| Crystal | Symmetry | Case | Theory | Remark | Result | expt. |
|---|---|---|---|---|---|---|
| WMnPb2O6 | P21/c | - | TM | not the ground state | largest local spin magnetic moment μ_spin 4.394 Bohr magnetons | - |
| MnAl2TiO6 | R3 | -0.5% biaxial strain in the (0001) plane | AM05 | not the ground state | largest local spin magnetic moment μ_spin 4.428 Bohr magnetons | - |
| Fe6AlSi | R-3m | - | DFT (LDA) | - | largest local spin magnetic moment μ_spin 2.456 Bohr magnetons | - |
| MnTe | I-4m2 | - | DFT-r2SCAN | - | largest local spin magnetic moment μ_spin 4.474 Bohr magnetons | MnTe (NiAs type, P63/mmc): ordered moment = 5 μB (for Mn) |
| RbCrVCl6 | P-31c | +0.5% biaxial strain in the (0001) plane | r2SCANh | - | largest local spin magnetic moment μ_spin 3.049 Bohr magnetons | - |
| In3FeZr2 | P63/mmc | on the lattice of Zr2FeAl3 | DFT-r2SCAN | doubtful | largest local spin magnetic moment μ_spin 2.434 Bohr magnetons | - |
| V2MgO5 | Cmcm | at 12 GPa | DFT-r2SCAN | - | largest local spin magnetic moment μ_spin 1.011 Bohr magnetons | - |
| MoZrTi2O8 | P422 | - | SCAN | - | largest local spin magnetic moment μ_spin 1.675 Bohr magnetons | - |
| IrNO2F6 | Cmmm | - | MS1 | - | largest local spin magnetic moment μ_spin 1.308 Bohr magnetons | - |
| Ti3Se4 | C2/m | +3.6% shear strain between [010] and [001] | DFT-PBEsol | doubtful | largest local spin magnetic moment μ_spin 0.107 Bohr magnetons | - |
| NiB2O4 | C2/c | spins parallel | DFT-PBEsol | - | largest local spin magnetic moment μ_spin 1.585 Bohr magnetons | - |
| Hf3ZrCu4 | P4/mmm | - | DFT-PBEsol | doubtful | largest local spin magnetic moment μ_spin 0.183 Bohr magnetons | - |
| Ga6Co2ZrHf2 | Pmmn | - | DFT-PBE | - | largest local spin magnetic moment μ_spin 0.680 Bohr magnetons | - |
| alpha-O | C2/m | -1.5% biaxial strain in the (100) plane | rVV10 | - | largest local spin magnetic moment μ_spin 0.645 Bohr magnetons; strain energy 0.185 meV per atom; average in-plane stress (σ_xx + σ_yy)/2 (tensile > 0) -0.109 GPa | - |
| Mn2CaO5 | Pmmn | +3% uniaxial strain along [001] | AM05 | - | largest local spin magnetic moment μ_spin 2.416 Bohr magnetons | - |
| CoI2 | - | sheet, on the lattice of CdI2 | DFT (LDA) | - | largest local spin magnetic moment μ_spin 0.901 Bohr magnetons | - |